GaS (R-3m), -1.5% uniaxial strain along [0001], other dimensions held by rev-vdW-DF2 → ΔE vs. the undeformed cell 0.914 meV/atom, longitudinal stress in uniaxial tension (+) or compression (−) -0.666 GPa
rhombohedral boron nitride, +2% strain applied along the [11$\bar{2}$0] axis by rev-vdW-DF2 → ΔE vs. the undeformed cell 8.849 meV/atom, longitudinal stress in uniaxial tension (+) or compression (−) 16.08 GPa
Nb$_{2}$V$_{3}$Fe (R$\bar{3}$m, #166), -1.5% (0001) biaxial strain by DFT-HSE06 → ΔE vs. the undeformed cell 6.281 meV/atom, average in-plane stress (tensile positive) -4.721 GPa
CsRbOsO$_{2}$F$_{4}$ (Cm, #8), +3% (001) biaxial strain, out-of-plane dimension fixed by SevenNet-l3i5 (machine-learned potential) → ΔE vs. the undeformed cell 4.469 meV/atom, average in-plane stress (tensile positive) 1.141 GPa
Li$_{2}$CdSnS$_{4}$ (I$\bar{4}$2m, #121), -1.5% (001) biaxial strain by DFT-r2SCAN → ΔE vs. the undeformed cell 1.885 meV/atom, average in-plane stress (tensile positive) -0.902 GPa
IrIn$_{6}$ (P4/mmm, #123), -3% (110) biaxial strain by DFT-HSE06 (remark: doubtful) → ΔE vs. the undeformed cell 13.63 meV/atom
Al$_{4}$GeO$_{8}$ (C2/m, #12), -1% strain applied along the [100] axis by DFT-PBEsol → ΔE vs. the undeformed cell 0.483 meV/atom, longitudinal stress in uniaxial tension (+) or compression (−) -1.550 GPa
wurtzite-derived Mg$_{2}$PN$_{3}$, -2% (100) biaxial strain by PET-OMat-S (machine-learned potential) → ΔE vs. the undeformed cell 7.264 meV/atom, average in-plane stress (tensile positive) -5.344 GPa